First-principles data

## WMo2Cr [P4/mmm]
RPA@r2SCAN results
E_form: 0.1 eV/atom

## Ga2ZnAgBa [I-4m2]
r2SCAN+SOC results
E_form: -0.3 eV/atom

## Hf2CuNi [Amm2]
r2SCAN+rVV10 results
E_form: -0.3 eV/atom

## Nb3Au [Pm-3n]
SCAN results
remark: doubtful: it includes the strain energy of another functional's geometry
E_form: -0.2 eV/atom

## Tl2SeBr6 [I4/m]
DFT (LDA) results
E_form: -0.8 eV/atom

## Cs2MoO2S2 [C2/c]
DFT-PBEsol results
E_form: -1.6 eV/atom

## Cu2NiMn [I-4m2]
DFT-PBEsol results
E_form: 0.0 eV/atom

## InAl3PSb3 [R3m]
DFT (LDA) results
remark: doubtful: it includes the strain energy of another functional's geometry
E_form: -0.2 eV/atom

## Ga2NiRhBa [I-4m2]
TM results
E_form: -0.4 eV/atom

## CuTi3B4 [Pmmm]
r2SCAN-L results
remark: doubtful: it includes the strain energy of another functional's geometry
E_form: -0.8 eV/atom

## NaKAsH [P3m1]
DFT (LDA) results
E_form: -0.4 eV/atom

## Pt3Ti3Ge2Si [P3m1]
PET-OMat-S (machine-learned potential) results
E_form: -0.9 eV/atom

## Zn2HgS2Te [Imm2]
PET-MAD-S 1.6 (machine-learned potential) results
E_form: -0.6 eV/atom

## ordered Hg0.4Zn0.6S0.6Te0.4 [R3m]
DFT-PBEsol results
E_form: -0.4 eV/atom

## Ga4BP5 [R3m]
r2SCAN+D3(BJ)-ATM results
E_form: -0.4 eV/atom

## In2Pd2Sc [P-3m1]
DFT-r2SCAN results
E_form: -0.8 eV/atom